LaY2RhPd2Sn3 (010) (Amm2), 6.5 Å slab
functional: HSE03
mean density of states in a window of roughly ±0.2 eV centred on EF: 0.431 states/eV per atom

WRu3Al2, (110) film, about 8 Å thick ({110} on the underlying cubic axes)
functional: HISS
mean density of states in a window of roughly ±0.2 eV centred on EF: 0.386 states/eV per atom

FePd2Zn, (110) film, about 8 Å thick, with Ag for the outermost Zn
functional: r2SCAN
mean density of states in a window of roughly ±0.2 eV centred on EF: 0.524 states/eV per atom
maximum site-projected spin moment: 3.332 μB

AgAl8 (101) (I4/mmm), 10.9 Å slab
functional: r2SCAN
mean density of states in a window of roughly ±0.2 eV centred on EF: 0.435 states/eV per atom

RuCu, (11-20) film, about 8 Å thick, with Ir for the outermost Ru
functional: PBEsol
mean density of states in a window of roughly ±0.2 eV centred on EF: 1.219 states/eV per atom

LaYRuPd (F-43m)
functional: r2SCAN
mean density of states in a window of roughly ±0.2 eV centred on EF: 0.559 states/eV per atom
mean magnitude of the group velocity on the Fermi surface: 3.910 10⁵ m/s

HfZr4CN4 (010) (Imm2), 4.6 Å slab
functional: HSE03
remark: doubtful
mean density of states in a window of roughly ±0.2 eV centred on EF: 0.385 states/eV per atom

La3Rh2NiSn3 (10-10) (P-62m), 12.9 Å slab
functional: r2SCAN
mean density of states in a window of roughly ±0.2 eV centred on EF: 0.507 states/eV per atom

TaNb2CrN2 (100) (P4/nmm), 7.6 Å slab
functional: r2SCAN
remark: doubtful
mean density of states in a window of roughly ±0.2 eV centred on EF: 0.526 states/eV per atom
spin polarization around the Fermi energy: 7.99 %
maximum site-projected spin moment: 2.915 μB

Hf4C2AsSe (11-20) (P-6m2), 6.8 Å slab
functional: HSE06
mean density of states in a window of roughly ±0.2 eV centred on EF: 0.296 states/eV per atom

Sc5CO5 (C2/m), (100) surface, 4.7 Å film
functional: PBEsol
mean density of states in a window of roughly ±0.2 eV centred on EF: 0.223 states/eV per atom

TiRhPtZn (I-4m2), (100) surface, 10.0 Å film
functional: r²SCAN+SOC
mean density of states in a window of roughly ±0.2 eV centred on EF: 0.694 states/eV per atom

FeCo5Al6 (010) (Cmmm), 6.0 Å slab
functional: r²SCAN+rVV10
mean density of states in a window of roughly ±0.2 eV centred on EF: 0.536 states/eV per atom
spin polarization around the Fermi energy: -16.99 %
maximum site-projected spin moment: 2.390 μB

Ti4SiBi2, (101) surface slab, ≈9-Å-thick layer, indices in the ordered crystal's lattice basis
functional: HSE06
mean density of states in a window of roughly ±0.2 eV centred on EF: 0.629 states/eV per atom

Sc5Ru4Pt (P4/mmm), (101) surface, 6.2 Å film
functional: PBEsol
mean density of states in a window of roughly ±0.2 eV centred on EF: 0.751 states/eV per atom

MgZr2 (C2/m), (10-11) surface, 13.7 Å film
functional: r²SCAN+SOC
mean density of states in a window of roughly ±0.2 eV centred on EF: 0.839 states/eV per atom

Sc2PdSi2 (100) (P4/mbm), 6.3 Å slab
functional: TM
mean density of states in a window of roughly ±0.2 eV centred on EF: 0.767 states/eV per atom

RhNiCu2 (11-20) (R-3m), 5.1 Å slab
functional: r2SCAN
mean density of states in a window of roughly ±0.2 eV centred on EF: 0.795 states/eV per atom
spin polarization around the Fermi energy: -65.86 %
maximum site-projected spin moment: 1.086 μB

Mg5Zn4 (I4/mmm)
functional: HSEsol
mean density of states in a window of roughly ±0.2 eV centred on EF: 0.317 states/eV per atom

dihafnium silicide, (10-10) surface slab, film thickness ~12 Å
functional: rev-vdW-DF2
mean density of states in a window of roughly ±0.2 eV centred on EF: 0.736 states/eV per atom

SrGaBi (100) (Pnma), 12.5 Å slab
functional: r2SCAN
mean density of states in a window of roughly ±0.2 eV centred on EF: 0.308 states/eV per atom

Pt2Pd8Bi (100) (C2/m), 13.8 Å slab
functional: HSE06
mean density of states in a window of roughly ±0.2 eV centred on EF: 0.624 states/eV per atom

CdCoOS (P4/nmm)
functional: PBEsol
mean density of states in a window of roughly ±0.2 eV centred on EF: 0.626 states/eV per atom
spin polarization around the Fermi energy: -24.88 %
polycrystalline shear modulus in the Voigt-Reuss-Hill approximation: 17.04 GPa
E_Hill: 48.17 GPa
elastic stiffness c11: 242.3 GPa
elastic stiffness c12: 121.2 GPa

B4NP2As (010) (Cm), 4.6 Å slab
functional: PBEsol
mean density of states in a window of roughly ±0.2 eV centred on EF: 0.327 states/eV per atom

Sr2IrAuIn4 (Amm2), (010) surface, 11.2 Å film
functional: BEEF-vdW
mean density of states in a window of roughly ±0.2 eV centred on EF: 0.676 states/eV per atom

L21 MnPd2Sn (110), 4.5 Å slab
functional: r²SCAN+rVV10
mean density of states in a window of roughly ±0.2 eV centred on EF: 0.543 states/eV per atom
spin polarization around the Fermi energy: 1.51 %
maximum site-projected spin moment: 4.413 μB

TaNbVW, (110) surface slab, ca. 11 Å thick, outermost niobium exchanged for hafnium
functional: rev-vdW-DF2
mean density of states in a window of roughly ±0.2 eV centred on EF: 1.296 states/eV per atom

RuRh4Al5 (110) (P4/mmm), 6.3 Å slab
functional: HSE12
mean density of states in a window of roughly ±0.2 eV centred on EF: 0.223 states/eV per atom

V3Mo3Si2 (R32)
functional: PBEsol
mean density of states in a window of roughly ±0.2 eV centred on EF: 0.411 states/eV per atom

BaZnSn (11-20) (P6_3/mmc), 7.0 Å slab
functional: r²SCAN+SOC
mean density of states in a window of roughly ±0.2 eV centred on EF: 0.497 states/eV per atom

Ag8Sn3 (C2/m), (100) surface, 9.1 Å film
functional: optB88-vdW
remark: doubtful
mean density of states in a window of roughly ±0.2 eV centred on EF: 0.367 states/eV per atom

Ni3CuAl2 (110) (P4/mmm), 6.1 Å slab
functional: r²SCAN+rVV10
mean density of states in a window of roughly ±0.2 eV centred on EF: 0.435 states/eV per atom